Calculated properties

Task: estimate the rev-vdW-DF2 result for Ni(CH3C(O)CHC(CH2)O)* on Al-terminated Ni2Al3(10-11).
Answer: minimum bond length from adsorbed-species nickel to surface aluminum 2.29 Å, minimum bond length from adsorbed-species carbon to surface aluminum 2.06 Å, minimum bond length from adsorbed-species oxygen to surface aluminum 1.81 Å, maximum C–C bond distance in the adsorbate 1.52 Å, internal Ni-O bond length of the adsorbate 1.94 Å and maximum C-O bond length within the adsorbate 1.50 Å

Task: estimate the rev-vdW-DF2 result for Ni(PF3)2 adsorbed on the Al-terminated NiAl(100) surface.
Answer: minimum bond length from adsorbed-species nickel to surface aluminum 2.47 Å, shortest Ni(adsorbate)–Ni(surface) bond length 2.77 Å, internal Ni-P bond length of the adsorbate 2.08 Å and maximum F-P bond length within the adsorbate 1.60 Å